Computed values

At the r2SCAN+rVV10+SOC level, C18H14O2Se2 (P-1) (ε_biax = -0.75% in the (010) plane) (remark: doubtful) shows a CBM effective mass of 1.10 m₀.
According to MS-B86bl, Pb2CdSnSe4 (R3m) (remark: doubtful) has a CBM effective mass of 0.15 m₀.
According to r2SCAN, palmierite-type strontium orthovanadate has a CBM effective mass of 2.21 m₀.
At the OFR2 level, SbAlO3 (Cm) shows a CBM effective mass of 0.41 m₀.
According to MS-PBEl, HfNb2WO10 (P4) (under 10 GPa pressure) has a CBM effective mass of 1.67 m₀.
At the PBEsol level, Zn3Se2Te (I-4m2) (+3% uniaxial deformation along [100], cell otherwise fixed) shows a CBM effective mass of 0.08 m₀.
At the LDA level, CsCl-type barium sulfide (under 6 GPa pressure) shows a CBM effective mass of 0.31 m₀.
At the HSE06 level, RbAgSiCl6 (P312) shows a CBM effective mass of 0.66 m₀.
At the HSE06+D3 level, Hf4SnS9Se (P3m1) (under 6 GPa pressure) shows a CBM effective mass of 0.49 m₀.
At the HISS level, Pb2UP2O10 (C2/m) (remark: doubtful: it relaxed to a cell whose proportions differ from the given one's by over 8%) shows a CBM effective mass of 8.77 m₀.
At the LDA level, CsAlAsH (P3m1) (ε_biax = +2.4% in the (0001) plane) shows a CBM effective mass of 0.17 m₀.
According to PBEsol, Mg2Zn2SSe3 (R3m) has a CBM effective mass of 0.16 m₀.